Calculated properties

We ran LDA on Sr2ZrTiO6 in Fm-3m (remark: doubtful: the cell and its end members may not have kept one structure) and found that its energy of mixing from SrTiO3 and SrZrO3 in the Pm-3m structure is 0.941 meV/atom.
We ran PBE on Sr4ZrTi3O12 in Im-3m (remark: doubtful: the cell and its end members may not have kept one structure) and found that its energy of mixing from SrTiO3 and SrZrO3 in the Pm-3m structure is 11.06 meV/atom.
We ran PBE+U on Sr4Zr3TiO12 in Im-3m (remark: doubtful: it includes the strain energy of another functional's geometry) and found that its energy of mixing from SrTiO3 and SrZrO3 in the Pm-3m structure is 9.073 meV/atom.